First-principles data

formula; case; method; remark; core-level Zr 3d5/2 binding energy (from the Fermi level, calibrated to one measured line) [eV]
clean W(110) surface; Zr atom (bonded to 3 N, H and 2 C, and to W of the surface) of intact adsorbed ZrCp(NMe2)3, surface concentration Γ = 0.88 nm⁻²; RPBE ΔSCF on r²SCAN+rVV10 geometries; "its lab check passed, but had no case like this; partly dissociated, with a bond stretched by over 18%; its calibration, in a metal, may not carry over; less sure for a transition metal in a compound"; 179.92